Simulation summary

Cr3P (space group I-4, #82) by r²SCAN → mean Bader basin volume (Cr) 11.6 Å³, mean Bader basin volume (P) 16.7 Å³
Sr3Au3Sn2 (space group Cmcm) by r²SCAN → mean Bader basin volume (Sr) 20.8 Å³, mean Bader basin volume (Au) 33.7 Å³, mean Bader basin volume (Sn) 29.1 Å³
Rh2K3Cl9 (space group P63/mmc, #194) by r2SCAN+rVV10 → mean Bader basin volume (K) 21.6 Å³, mean Bader basin volume (Rh) 13.1 Å³, mean Bader basin volume (Cl) 28.2 Å³
Y2PdGe3 (space group Fmmm) by r²SCAN → mean Bader basin volume (Y) 16.2 Å³, mean Bader basin volume (Pd) 23.5 Å³, mean Bader basin volume (Ge) 22.7 Å³
PuKGeO5 (space group C2/c, #15) by r2SCAN+U → mean Bader basin volume (K) 18.7 Å³, mean Bader basin volume (Pu) 14.9 Å³, mean Bader basin volume (Ge) 8.3 Å³, mean Bader basin volume (O) 16.5 Å³
C22H26CuF6N6O2Si (space group P-1, #2) by r2SCAN+rVV10 → mean Bader basin volume (N) 12.4 Å³, mean Bader basin volume (H) 5.4 Å³, mean Bader basin volume (Cu) 9.7 Å³, mean Bader basin volume (Si) 2.3 Å³, mean Bader basin volume (C) 10.2 Å³, mean Bader basin volume (O) 15.9 Å³
Ni7Y3Si4 (space group C2/m, #12) by r²SCAN → mean Bader basin volume (Y) 13.7 Å³, mean Bader basin volume (Ni) 14.3 Å³, mean Bader basin volume (Si) 15.6 Å³
Co2YP2 (space group P-3m1, #164) by r²SCAN → mean Bader basin volume (Y) 14.4 Å³, mean Bader basin volume (Co) 12.3 Å³, mean Bader basin volume (P) 18.5 Å³
VUBa2O6 (space group R-3m, #166) by r2SCAN+U → mean Bader basin volume (Ba) 22.3 Å³, mean Bader basin volume (U) 14.6 Å³, mean Bader basin volume (V) 7.9 Å³, mean Bader basin volume (O) 13.2 Å³
C10H14O (space group Cmc21, #36) by r2SCAN+rVV10 → mean Bader basin volume (C) 7.5 Å³, mean Bader basin volume (H) 6.4 Å³, mean Bader basin volume (O) 19.3 Å³
Au4Pd3Mn2 (space group C2/m, #12) by r²SCAN → mean Bader basin volume (Mn) 11.0 Å³, mean Bader basin volume (Pd) 16.2 Å³, mean Bader basin volume (Au) 18.5 Å³
CrCu3S4 (space group P-43m, #215) by r²SCAN → mean Bader basin volume (Cu) 13.4 Å³, mean Bader basin volume (Cr) 9.4 Å³, mean Bader basin volume (S) 26.6 Å³
Ni4ScCa (space group F-43m, #216) by r²SCAN → mean Bader basin volume (Ca) 11.8 Å³, mean Bader basin volume (Sc) 11.4 Å³, mean Bader basin volume (Ni) 15.4 Å³
Al3ZnPd4 (space group R-3m, #166) by r²SCAN → mean Bader basin volume (Pd) 20.5 Å³, mean Bader basin volume (Zn) 11.3 Å³, mean Bader basin volume (Al) 6.6 Å³
PdCa5 (space group Pnma, #62) by r²SCAN → mean Bader basin volume (Ca) 27.3 Å³, mean Bader basin volume (Pd) 65.5 Å³
La2Pd (space group Pnma) by r²SCAN → mean Bader basin volume (La) 26.9 Å³, mean Bader basin volume (Pd) 33.9 Å³